Compound	Symmetry	System	experiment	Method	Result
Ca₂InO₄H₃	R3m, #160	gap: G0W0	-	the Bethe-Salpeter equation (on r2SCAN's bands)	lowest singlet exciton binding energy from the Bethe–Salpeter equation 0.436 eV; offset of the lowest optically bright exciton above S_1 0.000 meV; splitting between the lowest singlet and the first non-dark singlet 0.000 meV; total oscillator strength of the lowest bright exciton 4.94 per nm³; oscillator strength of the first bright exciton along its strongest polarization direction 7.4 per nm³; E(S_1) − E(T_1) 215.1 meV
GaPF6	R-3	-	-	the Bethe-Salpeter equation (on r2SCAN's bands)	lowest singlet exciton binding energy from the Bethe–Salpeter equation 1.633 eV; energy offset ΔE of the lowest optically bright exciton from the lowest singlet state 0.000 meV; splitting between the lowest singlet and the first non-dark singlet 0.000 meV; total oscillator strength of the lowest bright exciton 14.20 per nm³; oscillator strength of the first bright exciton along its strongest polarization direction 21.3 per nm³; E(S_1) − E(T_1) 2572.5 meV
SbPO4	P21/m	gap: G0W0	-	the Bethe-Salpeter equation (on r2SCAN's bands)	lowest singlet exciton binding energy from the Bethe–Salpeter equation 0.868 eV; energy offset ΔE of the lowest optically bright exciton from the lowest singlet state 88 meV; splitting between the lowest singlet and the first non-dark singlet 88 meV; total oscillator strength of the lowest bright exciton 1.82 per nm³; oscillator strength of the first bright exciton along its strongest polarization direction 5.5 per nm³; E(S_1) − E(T_1) 1089.2 meV
Al₃Sr₂O₆	I4̄3m, #217	gap: G0W0	-	the Bethe-Salpeter equation (on r2SCAN's bands)	lowest singlet exciton binding energy from the Bethe–Salpeter equation 0.282 eV; offset of the lowest optically bright exciton above S_1 0.000 meV; splitting between the lowest singlet and the first non-dark singlet 0.000 meV; total oscillator strength of the lowest bright exciton 2.88 per nm³; oscillator strength of the first bright exciton along its strongest polarization direction 2.9 per nm³; E(S_1) − E(T_1) 645.2 meV
Cs2CaSnCl6	P4	-	-	the Bethe-Salpeter equation (on r2SCAN's bands)	lowest singlet exciton binding energy from the Bethe–Salpeter equation 0.833 eV; energy offset ΔE of the lowest optically bright exciton from the lowest singlet state 0.000 meV; splitting between the lowest singlet and the first non-dark singlet 0.000 meV; total oscillator strength of the lowest bright exciton 2.33 per nm³; oscillator strength of the first bright exciton along its strongest polarization direction 7.0 per nm³; E(S_1) − E(T_1) 378.2 meV
titania-II	-	-	TiO2 (rutile, P42/mnm): exciton binding energy = 4 meV (1.6 K, approximate, 1s exciton peak below main edge, wavelength-modulated optical absorption)	the Bethe-Salpeter equation (on r2SCAN's bands)	lowest singlet exciton binding energy from the Bethe–Salpeter equation 0.460 eV; energy offset ΔE of the lowest optically bright exciton from the lowest singlet state 0.000 meV; splitting between the lowest singlet and the first non-dark singlet 0.000 meV; total oscillator strength of the lowest bright exciton 3.60 per nm³; oscillator strength of the first bright exciton along its strongest polarization direction 10.8 per nm³; E(S_1) − E(T_1) 42.7 meV
C₁₂H₁₁BNF₃	P1, #1	-	-	the Bethe-Salpeter equation (on r2SCAN's bands)	lowest singlet exciton binding energy from the Bethe–Salpeter equation 1.324 eV; energy offset ΔE of the lowest optically bright exciton from the lowest singlet state 0.000 meV; splitting between the lowest singlet and the first non-dark singlet 0.000 meV; total oscillator strength of the lowest bright exciton 0.77 per nm³; oscillator strength of the first bright exciton along its strongest polarization direction 2.3 per nm³; E(S_1) − E(T_1) 1644.6 meV
NaKCl₂	R3̄m, #166	-	-	the Bethe-Salpeter equation (on r2SCAN's bands)	lowest singlet exciton binding energy from the Bethe–Salpeter equation 1.068 eV; energy offset ΔE of the lowest optically bright exciton from the lowest singlet state 0.000 meV; splitting between the lowest singlet and the first non-dark singlet 0.000 meV; total oscillator strength of the lowest bright exciton 3.72 per nm³; oscillator strength of the first bright exciton along its strongest polarization direction 11.2 per nm³; E(S_1) − E(T_1) 147.2 meV
Ca₂Ge₃Cl₂F₁₂	P1, #1	gap: G0W0	-	the Bethe-Salpeter equation (on r2SCAN's bands)	lowest singlet exciton binding energy from the Bethe–Salpeter equation 2.003 eV; energy offset ΔE of the lowest optically bright exciton from the lowest singlet state 0.000 meV; splitting between the lowest singlet and the first non-dark singlet 0.000 meV; total oscillator strength of the lowest bright exciton 0.29 per nm³; oscillator strength of the first bright exciton along its strongest polarization direction 0.9 per nm³; E(S_1) − E(T_1) 1075.3 meV